DFT results

Q: What does PET-OMAD-S (machine-learned potential) give for Ca3BaS (space group Pm-3m)?
A: The bulk modulus is 29 GPa.

Task: estimate the PW91 result for B$_7$P$_3$Sb$_4$ (space group R3m, no. 160).
Answer: hole mass (harmonic mean over directions) 0.267 m_e

Task: estimate the GFN1-xTB (tight binding) result for a 2D slab of NbWS$_4$ (+0.8% biaxial strain in its plane).
Answer: density of states within about 0.2 eV of the Fermi level 0.831 states/eV per atom, energy relative to the unstrained cell 1.549 meV/atom and mean in-plane stress, positive in tension 0.776 N/m

Task: estimate the GGA-PBE result for Ta$_5$TiC$_6$ (space group C2/m, no. 12) (+1.2% biaxial strain in the (001) plane).
Answer: theoretical band gap 0.00 eV

Q: What does GGA-PBEsol give for LaFe$_2$P$_2$ (space group I4/mmm, no. 139)?
A: The volume is 15.3 Å³/atom.

Q: What does SevenNet-l3i5+D3(BJ) (machine-learned potential) give for PbSiS₄ (space group P-4m2)?
A: The lowest optical phonon at the zone centre (negative if imaginary) is -62.56 cm⁻¹.

Q: What does HSE06@PBE give for a 2D slab of WMoS$_4$ (on the lattice of WMoSe4)?
A: The ionization potential is 5.75 eV.

Task: estimate the GGA-PBEsol result for AgCoPdSn (space group Pm).
Answer: volume 15.4 Å³/atom

Q: What does PBE+SOC give for β-Sn (space group I4$_1$/amd, no. 141)?
A: The density of states within about 0.2 eV of the Fermi level is 0.496 states/eV per atom and the mean Fermi velocity is 12.10 10⁵ m/s.

Q: What does SevenNet-l3i5 (machine-learned potential) give for CoNiCu (space group Imm2) (+1.2% shear strain between [010] and [100])?
A: The energy relative to the unstrained cell is 0.675 meV/atom and the shear stress is 1.653 GPa.

Task: estimate the DFT-LDA result for Mn$_3$Ni$_3$SbP$_2$ (space group P$\bar{6}$, no. 174).
Answer: density of states within about 0.2 eV of the Fermi level 0.821 states/eV per atom, spin polarisation near the Fermi level -22.29 % and largest spin moment on one atom 2.902 μB

Q: What does revPBE+D3(BJ) give for AuCuSn$_2$ (space group P$\bar{3}$m1, no. 164)?
A: The formation energy is -0.07 eV/atom.

Task: estimate the GGA-PBEsol result for InGa2P3 (space group I-4m2) (+2.25% biaxial strain in the (110) plane).
Answer: energy relative to the unstrained cell 7.694 meV/atom and mean in-plane stress, positive in tension 2.519 GPa

Q: What does GGA-PBEsol give for Si$_3$Ge$_2$Sn (space group Imm2, no. 44) (+2.4% biaxial strain in the (001) plane)?
A: The volume is 23.6 Å³/atom.

Q: What does DFT-LDA give for ScP (space group Fm-3m)?
A: The bulk modulus is 111 GPa.

Q: What does DFT-LDA give for cubic Cs$_3$Sb?
A: The formation energy is -0.47 eV/atom.

Task: estimate the GGA-PBEsol result for Mn$_2$SeTe (space group R3m, no. 160) (spins alternating (10-10) planes).
Answer: density 5.178 g/cm³ and mean distance to the nearest neighbour 2.499 Å

Task: estimate the HSE06@PBE result for SiGe (space group P3m1, no. 156).
Answer: theoretical band gap 1.06 eV
When Si0.5Ge0.5 (alloy, amorphous) is measured, the optical gap is 1.45 eV (film, hydrogenated a-Si,Ge:H, about 50 at.% Ge, glow discharge, Tauc plot).

Q: What does PET-OMat-S (machine-learned potential) give for Co$_3$Au$_3$Sn$_2$ (space group P$\bar{6}$m2, no. 187)?
A: The volume is 16.4 Å³/atom.

Task: estimate the GLLB-SC result for a 2D slab of BaIn$_2$Te$_4$.
Answer: hole mass (harmonic mean over directions) 0.365 m_e

Q: What does GGA-PBEsol give for a 2D slab of SnPtS$_2$Se$_2$ (+2% uniaxial strain in its plane, at right angles to a shortest lattice vector) (remark: doubtful)?
A: The ionization potential is 5.40 eV.

Q: What does GGA-PBE give for Ga$_2$AlPAs$_2$ (space group I$\bar{4}$m2, no. 119) (+3% biaxial strain in the (001) plane, other dimensions held)?
A: The lowest optical phonon at the zone centre (negative if imaginary) is 83.65 cm⁻¹.

Q: What does WC give for AlBN$_2$ (space group P3m1, no. 156) (-2% biaxial strain in the (0001) plane)?
A: The volume is 7.9 Å³/atom.

Q: What does PET-MAD-S 1.6 (machine-learned potential) give for GaLuO$_3$ (space group R3, no. 146) (on the lattice of GaScO3)?
A: The elastic constant C44 is 51.35 GPa.